Relaxed structures from a DFT study of WCl5 adsorbed on hydroxylated monoclinic HfO2(001), with 7.6 bridging OH per nm²

They can include metastable forms and reference structures, such as a clean host or a free molecule. Learned potentials proposed many of the starting structures, and made any amorphous part.

A slab (Cl5H16Hf32O72W, net moment 1 μB), relaxed in r2SCAN+rVV10 with the first 36 atoms held:
126
Lattice="10.179 0 0 0 10.3684 0 0 0 32" pbc="T T F"
H 3.292 1.962 5
H 8.381 1.962 5.001
H 3.289 7.146 5
H 8.379 7.145 5
O 3.831 1.323 5.473
O 8.92 1.323 5.473
O 3.829 6.508 5.472
O 8.919 6.507 5.472
H 0.565 0.193 5.641
H 5.654 0.192 5.641
H 0.564 5.377 5.64
H 5.653 5.374 5.643
O 4.339 3.885 5.775
O 9.429 3.885 5.775
O 4.34 9.069 5.774
O 9.429 9.069 5.774
O 1.188 0.791 6.1
O 6.277 0.791 6.099
O 1.187 5.975 6.099
O 6.276 5.973 6.1
Hf 2.993 4.966 6.691
Hf 8.083 4.966 6.691
Hf 2.994 10.15 6.691
Hf 8.083 10.15 6.691
Hf 5.069 2.405 6.925
Hf 10.159 2.406 6.925
Hf 5.069 7.59 6.924
Hf 10.158 7.59 6.924
O 1.733 3.438 7.218
O 6.823 3.437 7.218
O 1.733 8.621 7.218
O 6.823 8.621 7.218
O 3.591 1.225 8.029
O 8.681 1.225 8.029
O 3.591 6.409 8.028
O 8.681 6.409 8.028
O 4.037 3.886 8.31
O 9.12 3.884 8.315
O 4.038 9.071 8.307
O 9.12 9.07 8.319
O 0.814 1.646 8.834
O 5.904 1.646 8.832
O 0.815 6.826 8.828
O 5.906 6.829 8.835
Hf 2.468 2.767 9.2
Hf 7.548 2.777 9.206
Hf 2.461 7.958 9.193
Hf 7.548 7.961 9.211
Hf 4.705 0.216 9.655
Hf 9.79 0.221 9.653
Hf 4.707 5.397 9.653
Hf 9.787 5.403 9.652
O 1.293 4.252 9.935
O 1.302 9.455 9.926
O 6.395 4.264 9.958
O 6.396 9.45 9.952
O 3.138 1.327 10.6
O 8.217 1.332 10.598
O 3.137 6.515 10.587
O 8.212 6.518 10.62
O 3.624 3.84 10.872
O 8.707 3.847 10.893
O 3.622 9.027 10.861
O 8.709 9.034 10.904
O 0.358 0.905 11.534
O 5.468 0.905 11.524
O 0.361 6.082 11.503
O 5.46 6.092 11.528
Hf 2.047 4.929 11.807
Hf 7.153 4.962 11.849
Hf 2.042 10.117 11.816
Hf 7.174 10.165 11.83
Hf 4.262 7.573 12.234
Hf 4.285 2.384 12.271
Hf 9.385 2.409 12.275
Hf 9.375 7.558 12.28
O 0.861 3.51 12.628
O 5.964 3.505 12.62
O 0.871 8.644 12.562
O 5.956 8.699 12.603
O 2.721 6.434 13.137
O 2.692 1.259 13.167
O 7.825 1.308 13.175
O 7.773 6.487 13.25
O 3.172 3.917 13.43
O 3.173 9.101 13.419
O 8.296 3.992 13.484
O 8.259 9.163 13.529
O 4.988 1.734 14.222
O 10.127 6.837 14.156
O 4.995 6.941 14.21
O 10.074 1.775 14.273
Hf 6.75 2.746 14.528
Hf 1.699 7.883 14.505
Hf 6.677 8.021 14.455
Hf 1.694 2.747 14.555
Hf 3.708 0.206 14.79
Hf 3.755 5.373 14.768
Hf 8.876 0.275 14.879
Hf 8.901 5.391 14.871
O 0.506 9.501 15.114
O 5.525 4.33 15.331
O 0.489 4.359 15.342
O 5.56 9.608 15.3
H 6.179 10.312 15.64
O 7.332 1.222 15.67
O 2.449 1.34 15.73
O 7.257 6.394 15.702
O 2.46 6.47 15.694
H 6.149 4.917 15.792
H 1.077 4.9 15.905
H 0.953 9.862 15.899
O 7.99 3.831 16.011
O 2.902 3.867 15.994
O 2.876 9.024 15.97
O 7.934 8.936 16.143
H 3.405 3.228 16.505
H 3.302 8.442 16.604
H 8.384 3.265 16.681
H 7.253 6.498 16.676
Cl 9.798 6.92 17.228
Cl 9.714 0.486 17.44
W 8.259 8.862 17.932
Cl 6.737 7.191 18.523
Cl 6.717 0.021 18.644
Cl 9.459 8.755 19.87

A slab (Cl5H16Hf32O72W, net moment 1 μB), relaxed in r2SCAN+rVV10 with the first 36 atoms held:
126
Lattice="10.179 0 0 0 10.3684 0 0 0 32" pbc="T T F"
H 3.292 1.962 5
H 8.381 1.962 5.001
H 3.289 7.146 5
H 8.379 7.145 5
O 3.831 1.323 5.473
O 8.92 1.323 5.473
O 3.829 6.508 5.472
O 8.919 6.507 5.472
H 0.565 0.193 5.641
H 5.654 0.192 5.641
H 0.564 5.377 5.64
H 5.653 5.374 5.643
O 4.339 3.885 5.775
O 9.429 3.885 5.775
O 4.34 9.069 5.774
O 9.429 9.069 5.774
O 1.188 0.791 6.1
O 6.277 0.791 6.099
O 1.187 5.975 6.099
O 6.276 5.973 6.1
Hf 2.993 4.966 6.691
Hf 8.083 4.966 6.691
Hf 2.994 10.15 6.691
Hf 8.083 10.15 6.691
Hf 5.069 2.405 6.925
Hf 10.159 2.406 6.925
Hf 5.069 7.59 6.924
Hf 10.158 7.59 6.924
O 1.733 3.438 7.218
O 6.823 3.437 7.218
O 1.733 8.621 7.218
O 6.823 8.621 7.218
O 3.591 1.225 8.029
O 8.681 1.225 8.029
O 3.591 6.409 8.028
O 8.681 6.409 8.028
O 4.034 3.884 8.301
O 9.124 3.885 8.305
O 4.032 9.075 8.315
O 9.127 9.072 8.314
O 0.822 1.634 8.835
O 5.894 1.653 8.847
O 0.817 6.825 8.823
O 5.902 6.838 8.838
Hf 2.47 2.766 9.201
Hf 7.553 2.771 9.196
Hf 2.458 7.961 9.201
Hf 7.551 7.963 9.205
Hf 4.702 5.395 9.641
Hf 9.78 5.405 9.643
Hf 4.702 0.215 9.67
Hf 9.799 0.213 9.662
O 1.287 4.246 9.934
O 6.395 4.267 9.927
O 6.4 9.467 9.93
O 1.3 9.441 9.97
O 8.222 1.327 10.602
O 3.129 6.508 10.576
O 8.213 6.51 10.595
O 3.114 1.325 10.65
O 3.621 3.824 10.842
O 8.706 3.836 10.864
O 3.62 9.027 10.877
O 8.719 9.026 10.882
O 0.37 0.913 11.544
O 0.373 6.106 11.491
O 5.432 6.059 11.528
O 5.437 0.877 11.559
Hf 7.134 4.944 11.81
Hf 2.067 4.97 11.764
Hf 7.158 10.131 11.833
Hf 2.063 10.138 11.855
Hf 4.269 2.384 12.298
Hf 9.332 2.381 12.259
Hf 4.318 7.601 12.255
Hf 9.379 7.572 12.272
O 6.023 8.623 12.549
O 0.815 3.546 12.631
O 5.926 3.487 12.598
O 0.889 8.674 12.623
O 2.735 6.48 13.127
O 7.791 1.279 13.176
O 7.8 6.459 13.159
O 2.644 1.284 13.334
O 3.147 3.97 13.346
O 8.233 3.94 13.415
O 3.233 9.18 13.447
O 8.292 9.143 13.464
O 10.062 1.743 14.25
O 10.125 6.843 14.188
O 5.006 6.954 14.236
O 4.936 1.781 14.269
Hf 1.58 2.833 14.44
Hf 6.734 2.759 14.545
Hf 1.708 7.875 14.479
Hf 6.788 7.927 14.517
Hf 3.78 5.378 14.72
Hf 8.833 5.368 14.781
Hf 3.772 0.21 14.91
Hf 8.817 0.217 14.869
O 5.604 9.636 15.103
O 0.487 4.412 15.343
O 5.616 4.453 15.291
O 0.408 9.396 15.261
H 6.203 10.294 15.55
O 7.326 1.229 15.668
O 3.046 3.657 15.722
H 1.14 5.093 15.657
H 6.237 5.08 15.721
O 2.359 6.339 15.665
O 7.5 6.46 15.707
O 8.041 3.78 15.943
O 2.999 8.888 15.853
O 2.046 1.244 16.025
O 7.927 9.019 16.016
H 0.645 9.454 16.205
H 8.513 3.22 16.57
H 8.377 8.401 16.596
H 2.914 3.649 16.683
H 3.025 8.635 16.781
Cl 4.282 0.83 17.492
Cl 9.641 1.288 17.56
W 1.807 1.145 17.854
Cl 1.328 9.209 18.204
Cl 1.715 3.433 18.334
Cl 2.428 1.005 20.075

A slab (Cl5H16Hf32O72W, net moment 1 μB), relaxed in r2SCAN+rVV10 with the first 36 atoms held:
126
Lattice="10.179 0 0 0 10.3684 0 0 0 32" pbc="T T F"
H 3.292 1.962 5
H 8.381 1.962 5.001
H 3.289 7.146 5
H 8.379 7.145 5
O 3.831 1.323 5.473
O 8.92 1.323 5.473
O 3.829 6.508 5.472
O 8.919 6.507 5.472
H 0.565 0.193 5.641
H 5.654 0.192 5.641
H 0.564 5.377 5.64
H 5.653 5.374 5.643
O 4.339 3.885 5.775
O 9.429 3.885 5.775
O 4.34 9.069 5.774
O 9.429 9.069 5.774
O 1.188 0.791 6.1
O 6.277 0.791 6.099
O 1.187 5.975 6.099
O 6.276 5.973 6.1
Hf 2.993 4.966 6.691
Hf 8.083 4.966 6.691
Hf 2.994 10.15 6.691
Hf 8.083 10.15 6.691
Hf 5.069 2.405 6.925
Hf 10.159 2.406 6.925
Hf 5.069 7.59 6.924
Hf 10.158 7.59 6.924
O 1.733 3.438 7.218
O 6.823 3.437 7.218
O 1.733 8.621 7.218
O 6.823 8.621 7.218
O 3.591 1.225 8.029
O 8.681 1.225 8.029
O 3.591 6.409 8.028
O 8.681 6.409 8.028
O 4.035 3.885 8.305
O 9.124 3.884 8.3
O 4.038 9.072 8.314
O 9.122 9.075 8.315
O 5.91 1.636 8.837
O 0.805 1.654 8.848
O 0.812 6.838 8.839
O 5.905 6.827 8.824
Hf 2.464 2.77 9.196
Hf 7.56 2.765 9.201
Hf 2.462 7.962 9.205
Hf 7.548 7.962 9.201
Hf 4.692 5.405 9.643
Hf 9.793 5.394 9.641
Hf 4.709 0.213 9.663
Hf 9.792 0.214 9.67
O 6.378 4.248 9.93
O 1.306 4.267 9.928
O 1.311 9.467 9.93
O 6.391 9.445 9.967
O 3.133 1.328 10.601
O 3.124 6.509 10.595
O 8.22 6.508 10.575
O 8.204 1.324 10.651
O 8.712 3.821 10.842
O 3.616 3.838 10.864
O 3.63 9.025 10.882
O 8.71 9.027 10.876
O 5.456 0.91 11.549
O 0.342 6.057 11.529
O 5.462 6.1 11.492
O 0.348 0.874 11.559
Hf 2.044 4.943 11.811
Hf 7.159 4.969 11.763
Hf 2.069 10.128 11.831
Hf 7.152 10.136 11.856
Hf 4.244 2.387 12.257
Hf 9.358 2.379 12.299
Hf 4.291 7.568 12.272
Hf 9.406 7.6 12.255
O 0.841 3.478 12.597
O 5.91 3.546 12.626
O 0.934 8.622 12.55
O 5.985 8.662 12.611
O 7.823 6.477 13.125
O 2.705 1.277 13.174
O 2.711 6.461 13.158
O 7.731 1.283 13.336
O 8.24 3.967 13.347
O 3.143 3.944 13.419
O 8.323 9.178 13.445
O 3.207 9.138 13.468
O 4.966 1.765 14.248
O 5.026 6.846 14.195
O 10.09 6.955 14.23
O 10.028 1.766 14.27
Hf 6.671 2.838 14.438
Hf 1.641 2.756 14.547
Hf 1.7 7.915 14.515
Hf 6.795 7.87 14.475
Hf 8.869 5.375 14.72
Hf 3.738 0.223 14.845
Hf 3.731 5.37 14.792
Hf 8.857 0.199 14.913
O 0.508 9.622 15.126
O 5.538 9.439 15.208
O 0.519 4.443 15.283
O 5.572 4.412 15.343
H 1.127 10.317 15.491
O 2.233 1.213 15.665
O 8.131 3.657 15.726
H 1.15 5.1 15.67
H 6.224 5.095 15.654
O 7.445 6.335 15.664
O 2.334 6.409 15.691
O 2.953 3.765 15.944
O 8.097 8.874 15.854
O 7.136 1.242 16.028
O 2.921 8.974 15.955
H 5.703 9.436 16.17
H 3.438 3.203 16.557
H 7.991 3.652 16.686
H 8.127 8.609 16.778
H 2.746 8.928 16.898
Cl 9.364 0.818 17.503
Cl 4.538 1.273 17.55
W 6.887 1.125 17.85
Cl 6.395 9.193 18.181
Cl 6.795 3.412 18.341
Cl 7.495 0.971 20.076

A slab (Cl5H16Hf32O72W, net moment 1 μB), relaxed in r2SCAN+rVV10 with the first 36 atoms held:
126
Lattice="10.179 0 0 0 10.3684 0 0 0 32" pbc="T T F"
H 3.292 1.962 5
H 8.381 1.962 5.001
H 3.289 7.146 5
H 8.379 7.145 5
O 3.831 1.323 5.473
O 8.92 1.323 5.473
O 3.829 6.508 5.472
O 8.919 6.507 5.472
H 0.565 0.193 5.641
H 5.654 0.192 5.641
H 0.564 5.377 5.64
H 5.653 5.374 5.643
O 4.339 3.885 5.775
O 9.429 3.885 5.775
O 4.34 9.069 5.774
O 9.429 9.069 5.774
O 1.188 0.791 6.1
O 6.277 0.791 6.099
O 1.187 5.975 6.099
O 6.276 5.973 6.1
Hf 2.993 4.966 6.691
Hf 8.083 4.966 6.691
Hf 2.994 10.15 6.691
Hf 8.083 10.15 6.691
Hf 5.069 2.405 6.925
Hf 10.159 2.406 6.925
Hf 5.069 7.59 6.924
Hf 10.158 7.59 6.924
O 1.733 3.438 7.218
O 6.823 3.437 7.218
O 1.733 8.621 7.218
O 6.823 8.621 7.218
O 3.591 1.225 8.029
O 8.681 1.225 8.029
O 3.591 6.409 8.028
O 8.681 6.409 8.028
O 4.038 3.886 8.311
O 9.125 3.893 8.317
O 4.039 9.071 8.299
O 9.123 9.069 8.305
O 0.805 1.663 8.847
O 5.902 1.651 8.831
O 5.905 6.828 8.839
O 0.799 6.846 8.857
Hf 2.461 2.782 9.208
Hf 7.55 2.777 9.199
Hf 2.467 7.955 9.191
Hf 7.557 7.951 9.202
Hf 4.695 0.219 9.643
Hf 9.791 0.21 9.644
Hf 4.71 5.392 9.655
Hf 9.796 5.398 9.675
O 1.321 4.297 9.928
O 1.31 9.461 9.912
O 6.395 9.453 9.919
O 6.401 4.266 9.953
O 3.124 1.327 10.593
O 8.219 1.33 10.586
O 3.133 6.504 10.592
O 8.206 6.512 10.644
O 3.618 9.014 10.841
O 3.637 3.839 10.877
O 8.715 3.844 10.883
O 8.709 9.012 10.861
O 0.334 0.854 11.539
O 5.449 0.892 11.514
O 5.452 6.067 11.541
O 0.332 6.036 11.593
Hf 2.08 4.941 11.847
Hf 2.054 10.127 11.794
Hf 7.157 10.155 11.777
Hf 7.149 4.941 11.852
Hf 9.403 2.412 12.248
Hf 4.242 7.554 12.232
Hf 4.294 2.401 12.271
Hf 9.351 7.568 12.288
O 0.96 3.389 12.51
O 6.012 3.441 12.588
O 0.852 8.646 12.564
O 5.945 8.679 12.568
O 7.823 1.284 13.148
O 2.733 1.267 13.153
O 2.703 6.482 13.151
O 7.733 6.44 13.308
O 3.165 9.14 13.383
O 8.237 9.155 13.409
O 3.225 3.96 13.468
O 8.321 3.956 13.471
O 5.021 1.701 14.229
O 10.09 1.768 14.236
O 4.97 6.966 14.212
O 9.948 7.046 14.303
Hf 6.661 7.991 14.401
Hf 1.731 2.708 14.484
Hf 6.783 2.711 14.503
Hf 1.654 7.929 14.495
Hf 8.871 0.25 14.741
Hf 3.755 0.17 14.775
Hf 3.741 5.43 14.945
Hf 8.868 5.365 14.898
O 0.507 4.426 14.993
O 5.63 4.337 15.137
O 5.671 9.629 15.24
O 0.507 9.607 15.265
H 1.123 5.138 15.369
O 2.101 6.358 15.58
H 6.281 10.316 15.62
O 2.331 1.163 15.669
O 7.474 1.197 15.707
H 9.05 8.336 15.659
H 1.149 10.256 15.66
O 2.894 3.729 15.91
O 8.238 8.816 15.925
O 3.017 8.875 15.879
O 7.982 3.808 15.984
H 5.955 4.683 15.984
O 7.306 6.584 16.017
H 3.407 8.303 16.554
H 8.198 3.446 16.846
H 2.839 3.668 16.866
Cl 4.441 5.977 17.281
Cl 9.784 6.056 17.279
W 7.757 7.437 17.618
Cl 6.022 8.813 18.132
Cl 9.222 8.77 18.752
Cl 7.224 5.949 19.232

A slab (H16Hf32O72), relaxed in r2SCAN+rVV10 with the first 36 atoms held:
120
Lattice="10.179 0 0 0 10.3684 0 0 0 28" pbc="T T F"
H 3.292 1.962 5
H 8.381 1.962 5.001
H 3.289 7.146 5
H 8.379 7.145 5
O 3.831 1.323 5.473
O 8.92 1.323 5.473
O 3.829 6.508 5.472
O 8.919 6.507 5.472
H 0.565 0.193 5.641
H 5.654 0.192 5.641
H 0.564 5.377 5.64
H 5.653 5.374 5.643
O 4.339 3.885 5.775
O 9.429 3.885 5.775
O 4.34 9.069 5.774
O 9.429 9.069 5.774
O 1.188 0.791 6.1
O 6.277 0.791 6.099
O 1.187 5.975 6.099
O 6.276 5.973 6.1
Hf 2.993 4.966 6.691
Hf 8.083 4.966 6.691
Hf 2.994 10.15 6.691
Hf 8.083 10.15 6.691
Hf 5.069 2.405 6.925
Hf 10.159 2.406 6.925
Hf 5.069 7.59 6.924
Hf 10.158 7.59 6.924
O 1.733 3.438 7.218
O 6.823 3.437 7.218
O 1.733 8.621 7.218
O 6.823 8.621 7.218
O 3.591 1.225 8.029
O 8.681 1.225 8.029
O 3.591 6.409 8.028
O 8.681 6.409 8.028
O 4.036 3.889 8.312
O 9.121 3.887 8.317
O 4.033 9.07 8.31
O 9.126 9.072 8.3
O 0.815 1.648 8.835
O 5.907 1.639 8.83
O 0.809 6.83 8.844
O 5.908 6.821 8.829
Hf 2.464 2.773 9.202
Hf 7.551 2.773 9.207
Hf 2.463 7.953 9.202
Hf 7.555 7.955 9.197
Hf 9.794 0.213 9.646
Hf 4.694 0.22 9.653
Hf 4.701 5.405 9.655
Hf 9.787 5.395 9.664
O 1.301 4.264 9.94
O 1.306 9.449 9.935
O 6.376 9.433 9.944
O 6.383 4.256 9.958
O 3.123 1.325 10.598
O 8.221 1.32 10.596
O 3.131 6.51 10.599
O 8.211 6.509 10.616
O 8.714 9.011 10.836
O 3.626 3.839 10.875
O 8.704 3.83 10.89
O 3.624 9.021 10.879
O 0.353 0.884 11.534
O 5.458 0.929 11.512
O 0.35 6.067 11.545
O 5.465 6.114 11.528
Hf 2.058 4.947 11.817
Hf 7.141 4.948 11.829
Hf 2.052 10.126 11.816
Hf 7.158 10.159 11.787
Hf 4.288 2.402 12.274
Hf 9.384 2.376 12.298
Hf 4.286 7.585 12.283
Hf 9.364 7.582 12.263
O 0.867 3.496 12.607
O 5.943 3.529 12.641
O 0.864 8.658 12.595
O 5.915 8.762 12.652
O 2.703 1.286 13.167
O 7.773 1.281 13.185
O 2.715 6.468 13.167
O 7.777 6.458 13.238
O 8.28 9.146 13.337
O 3.175 3.954 13.435
O 3.155 9.133 13.44
O 8.28 3.948 13.453
O 4.997 1.748 14.262
O 10.079 1.776 14.27
O 5.013 6.933 14.276
O 10.075 6.932 14.269
Hf 1.665 2.748 14.529
Hf 1.666 7.946 14.535
Hf 6.765 8.063 14.486
Hf 6.769 2.737 14.551
Hf 8.789 0.14 14.836
Hf 3.718 0.22 14.793
Hf 3.751 5.4 14.787
Hf 8.874 5.364 14.777
O 0.493 4.436 15.29
O 0.491 9.602 15.281
O 5.564 4.364 15.366
O 5.483 9.582 15.378
O 2.381 1.297 15.725
H 1.129 5.076 15.689
O 2.372 6.455 15.7
H 1.096 10.222 15.738
O 7.514 1.356 15.754
O 7.926 9.011 15.816
O 7.51 6.516 15.862
H 6.145 10.117 15.857
O 2.903 3.85 15.989
O 8.014 3.908 16.027
H 6.136 4.839 15.988
O 2.88 9.021 15.992
H 3.429 3.197 16.457
H 8.496 3.217 16.49
H 7.879 7.168 16.485
H 3.443 8.397 16.456
